Calculated properties

* β-RbCrCl3: ωB97X maximum local spin moment 3.688 Bohr magnetons
* FeCo7 (#47): MEAM (force field) Voigt–Reuss–Hill shear modulus 82.49 GPa, polycrystalline Young's modulus (Hill) 217.3 GPa, energy difference ΔE with respect to the Fm-3m phase 1.77 meV atom⁻¹, VRH Poisson's ratio 0.317, longitudinal wave speed cL in a polycrystal 5.951 km/s, vt (polycrystal) 3.080 km/s
* MnRuCo3Ni3 (Amm2): PBEsol formation energy per atom 0.07 eV/atom
* Nb6NiPt (#200): r2SCAN+rVV10 volume per atom 16.7 Å3/atom
* SrAu3 (R-3m): PET-OMat-S (machine-learned potential) (remark: without LO-TO splitting) highest optical phonon frequency at Γ 128 cm^-1
* Sr4Ca2SnGeS8 (#12): PBEsol formation energy per atom -1.69 eV/atom
* MnFe5PtCo (#38), pressurized to 2.5 GPa: WC total magnetic moment per atom 2.16 μB per atom
* Hf6PtAl2 (#189), uniaxially strained by +0.8% along [1-100]: PBEsol reflectance (589 nm) 53.70 %, refractive index at a wavelength of 589 nm 3.975, 589 nm extinction coefficient 3.097, refractive index at a wavelength of 193 nm 1.540, 193 nm extinction coefficient 2.031
* Ag7Ga2 (#164), uniaxially strained by -1% along [0001]: r2SCAN volume per atom 17.0 Å3/atom
* Ge (P43212), -1.5% biaxial strain in the (100) plane: revPBE0 calculated minimum direct band gap 1.676 eV, optical transition energy (median) 3.640 eV
* NiPt3 (P4/mmm): LDA (remark: not the ground state) calculated VBM–CBM gap 0.00 eV
* CaCdOS (#186), under uniaxial strain of +1.5% in the [0001] direction, other dimensions fixed: MN12-SX calculated minimum direct band gap 2.615 eV
* Ag4Tl4S6TeSe (#1), uniaxially strained by +1.2% along [001]: SevenNet-0 (machine-learned potential) volume per atom 27.9 Å3/atom
* CrMo2O8 (#164): PBEsol+DMFT highest long-lived on-site d-electron moment in the paramagnetic (PM) phase 1.903 Bohr magnetons, max. d-shell μ_inst 2.290 Bohr magnetons
* NaLi2Rh3S6 (#148), uniaxially strained by +0.8% along [0001]: HSE06 conduction-band effective mass 0.56 m_0
* NaNdO2 (#166), pressurized to 9 GPa: r2SCAN total magnetic moment per atom 0.75 μB per atom
* Hg2Zn3S2Se3 (#44): r2SCAN (remark: without LO-TO splitting) highest optical phonon frequency at Γ 295 cm^-1
* CdAl2O4 (P21/m), +1% biaxial strain in the (001) plane: r2SCAN volume per atom 10.4 Å3/atom
* YSc6InN8 (#12): r2SCAN+rVV10 harmonic average of the effective mass of holes over crystal directions 0.402 m_0
* Cs3AlF6 (I4/m): PBEsol conduction-band effective mass 0.43 m_0
* Mo2W7 (P-3m1): PET-OMat-S (machine-learned potential) Voigt–Reuss–Hill shear modulus 137.6 GPa, polycrystalline Young's modulus (Hill) 355.5 GPa, C11 463.7 GPa, C12 190.5 GPa, C13 198.0 GPa, C33 457.8 GPa
* CoNi3 (P-6m2), +1% biaxial strain in the (0001) plane: PBEsol (remark: doubtful: the average over energy may be far from the value at the Fermi level itself, and can even change the other way) density of states N(E) averaged over approximately EF ± 0.2 eV 1.428 states/eV per atom
* ScAgLiAl (#216): BLYP formation energy per atom -0.38 eV/atom
* Mo3MnAl2C2 (P3m1): PBEsol formation energy per atom -0.22 eV/atom
* HfSn3S7Se (R3m), -2.4% biaxial strain in the (0001) plane: HSE06 cell parameter a 7.267 angstrom, lattice constant c 18.14 angstrom, ρ 5.031 g cm⁻³, mean NN distance 2.558 angstrom, shortest S–neighbor distance in the first coordination shell 2.536 angstrom, longest S–neighbour distance in the first coordination sphere 2.565 angstrom
* NbMoCr2N2 (P4mm), -1.5% biaxial strain in the (001) plane: PBEsol density of states N(E) averaged over approximately EF ± 0.2 eV 0.399 states/eV per atom, strain energy 12.63 meV atom⁻¹, mean in-plane stress (negative in compression) -12.67 GPa
* BaCa3S4 (#65): LDA (remark: doubtful: it includes the strain energy of another functional's geometry) formation energy per atom -2.24 eV/atom
* PbSnMg2Se4 (#160): GW (G0W0@r2SCAN) calculated VBM–CBM gap 0.78 eV
* caesium manganese chloride (#221), -1.5% (001) biaxial strain: r2SCAN total magnetic moment per atom 0.00 μB per atom
* NaFeAlH6 (P312), +1.5% biaxial strain in the (0001) plane, other dimensions held: PBEsol strain energy 1.912 meV atom⁻¹, mean in-plane stress (negative in compression) 2.759 GPa
* Ta2Mo5 (#12): OFR2 density of states N(E) averaged over approximately EF ± 0.2 eV 0.503 states/eV per atom
* Ti8Ge (I4/mmm), +1% uniaxial strain along [110]: r2SCAN density of states N(E) averaged over approximately EF ± 0.2 eV 1.139 states/eV per atom, strain energy 0.411 meV atom⁻¹, σ (uniaxial, tension positive) 0.780 GPa